Task: estimate the r2SCAN result for YBiO2Se [P2_1/m, #11].
Answer: mean Bader basin volume (Y) 13.6 Å³, mean Bader basin volume (Bi) 20.6 Å³, mean Bader basin volume (O) 13.6 Å³ and mean Bader basin volume (Se) 35.2 Å³

Task: estimate the r²SCAN+rVV10 result for InGaAlSb3 [Imm2].
Answer: calculated least direct gap with spin-orbit coupling 0.43 eV

Q: What does r2SCAN give for La2Au4ZnBi intermetallic [P-3m1, #164]?
A: The nearest neighbours (Au–Zn) is 2.84 Å, the nearest neighbours (Au–Au) is 2.96 Å, the nearest neighbours (La–Au) is 3.01 Å and the nearest neighbours (Au–Bi) is 3.02 Å.

Task: estimate the r2SCAN result for Ca2WO5 [P21/c].
Answer: formation energy -2.95 eV/atom